Simulation summary

Task: estimate the DFT-LDA result for a two-dimensional crystal of MoSTe (R3m, no. 160) (1 layer).
Answer: calculated smallest direct gap 1.498 eV

Task: estimate the PBEsol+D3 result for a neutral interstitial H atom (H_i) in CdAs2 (cadmium arsenide) (I4_122, no. 98) (24-atom cell, As-rich) (remark: doubtful: it includes the strain energy of another functional's geometry).
Answer: formation energy 0.73 eV